Simulation summary

DFT-HSE06 run on Sr6MnN5 (P63/mcm) finished: electronic permittivity = 5.71, refractive index = 2.39, birefringence = 0.258, reflectance below the gap = 0.168, electronic polarisability = 36.1 Å³ per formula unit
r²SCAN and HSE06 run on CuGaAlO4 (P4122) finished: electronic permittivity = 3.74, ionic permittivity = 6.70, refractive index = 1.93, birefringence = 0.090, reflectance below the gap = 0.101, electronic polarisability = 7.78 Å³ per formula unit
r²SCAN+U and HSE06 run on In2MoSbO8 (Cmmm) finished: electronic permittivity = 4.63, ionic permittivity = 13.8, refractive index = 2.15, birefringence = 0.314, reflectance below the gap = 0.134, electronic polarisability = 19.1 Å³ per formula unit
DFT-HSE06 run on KAlSi3O8 (P-1) finished: electronic permittivity = 2.27, refractive index = 1.51, birefringence = 0.008, reflectance below the gap = 0.041, electronic polarisability = 12.9 Å³ per formula unit [lab value: refractive index 1.53 (microcline, at 589 nm), size of the birefringence 0.008 (microcline, natural gem)]
DFT-r2SCAN run on MgZn3S4 (Pm) finished: electronic permittivity = 4.94, ionic permittivity = 3.02, refractive index = 2.22, birefringence = 0.018, reflectance below the gap = 0.144, electronic polarisability = 22.1 Å³ per formula unit
DFT-HSE06 run on CuNi2TeO6 (P1) finished: electronic permittivity = 4.48, refractive index = 2.12, birefringence = 0.079, reflectance below the gap = 0.128, electronic polarisability = 13.5 Å³ per formula unit
DFT-r2SCAN run on aluminate sodalite Sr4Al6WO16 (I-43m) (remark: has imaginary modes) finished: electronic permittivity = 2.61, refractive index = 1.61, birefringence = 0.000, reflectance below the gap = 0.055, electronic polarisability = 36.0 Å³ per formula unit, highest polar longitudinal frequency = 968 cm-1
DFT-HSE06 run on CuCdAlS3 (Cm) finished: electronic permittivity = 5.52, refractive index = 2.35, birefringence = 0.050, reflectance below the gap = 0.162, electronic polarisability = 17.6 Å³ per formula unit
DFT-r2SCAN run on CuNbO3 (P21/c) finished: electronic permittivity = 8.77, ionic permittivity = 37.2, refractive index = 2.96, birefringence = 0.256, reflectance below the gap = 0.245, electronic polarisability = 9.52 Å³ per formula unit
r²SCAN and r²SCAN+rVV10 run on Ga2TeSe2 (I41md) finished: electronic permittivity = 6.44, ionic permittivity = 2.49, refractive index = 2.54, birefringence = 0.094, reflectance below the gap = 0.189, electronic polarisability = 21.8 Å³ per formula unit
DFT-HSE06 run on MnTe6O13 (R-3) finished: electronic permittivity = 4.55, refractive index = 2.13, birefringence = 0.125, reflectance below the gap = 0.131, electronic polarisability = 38.3 Å³ per formula unit
DFT-HSE06 run on RbNdW2O8 (C2/c) finished: electronic permittivity = 3.83, refractive index = 1.96, birefringence = 0.041, reflectance below the gap = 0.105, electronic polarisability = 19.5 Å³ per formula unit
DFT-HSE06 run on TlMnP3O9 (Pnma) finished: electronic permittivity = 2.57, refractive index = 1.60, birefringence = 0.028, reflectance below the gap = 0.054, electronic polarisability = 17.5 Å³ per formula unit
r²SCAN and r²SCAN+rVV10 run on ZnGa2Te3Se (P1) finished: electronic permittivity = 8.59, ionic permittivity = 2.74, refractive index = 2.93, birefringence = 0.111, reflectance below the gap = 0.241, electronic polarisability = 34.1 Å³ per formula unit
PBEsol+U run on monoclinic CuF2 finished: electronic permittivity = 2.89, ionic permittivity = 3.41, refractive index = 1.70, birefringence = 0.140, reflectance below the gap = 0.067, electronic polarisability = 3.17 Å³ per formula unit
DFT-HSE06 run on MnHfO4 (P2/c) finished: electronic permittivity = 5.89, refractive index = 2.43, birefringence = 0.194, reflectance below the gap = 0.173, electronic polarisability = 9.10 Å³ per formula unit
DFT-r2SCAN run on YSnF7 (P21/c) finished: electronic permittivity = 2.19, ionic permittivity = 4.12, refractive index = 1.48, birefringence = 0.005, reflectance below the gap = 0.037, electronic polarisability = 8.85 Å³ per formula unit
DFT-HSE06 run on BaCu2V2O8 (I-42d) finished: electronic permittivity = 4.17, refractive index = 2.04, birefringence = 0.012, reflectance below the gap = 0.117, electronic polarisability = 20.4 Å³ per formula unit
PBEsol+U run on NbO2 (P21/c) finished: electronic permittivity = 7.59, ionic permittivity = 8.80, refractive index = 2.75, birefringence = 0.265, reflectance below the gap = 0.218, electronic polarisability = 5.45 Å³ per formula unit [lab value: NbO2 (low-temperature phase (distorted rutile), I41/a): electronic permittivity 7.2 (in the basal plane, 298 K, IR reflectance oscillator fit)]
r²SCAN+U and HSE06 run on MnB4O7 (Cmcm) finished: electronic permittivity = 3.08, ionic permittivity = 5.16, refractive index = 1.75, birefringence = 0.033, reflectance below the gap = 0.075, electronic polarisability = 9.17 Å³ per formula unit
r²SCAN and r²SCAN+rVV10 run on matlockite-type BaIF (P4/nmm) finished: electronic permittivity = 3.54, ionic permittivity = 5.17, refractive index = 1.88, birefringence = 0.038, reflectance below the gap = 0.093, electronic polarisability = 9.35 Å³ per formula unit
DFT-HSE06 run on Sr2YCu2GaO7 (Ima2) finished: electronic permittivity = 4.12, refractive index = 2.03, birefringence = 0.144, reflectance below the gap = 0.116, electronic polarisability = 20.4 Å³ per formula unit
DFT-HSE06 run on Ca2ZnWO6 (C2/m) finished: electronic permittivity = 4.18, refractive index = 2.04, birefringence = 0.018, reflectance below the gap = 0.118, electronic polarisability = 14.4 Å³ per formula unit
DFT-HSE06 run on MnV2O6 (C2/c) finished: electronic permittivity = 4.11, refractive index = 2.03, birefringence = 0.045, reflectance below the gap = 0.115, electronic polarisability = 15.4 Å³ per formula unit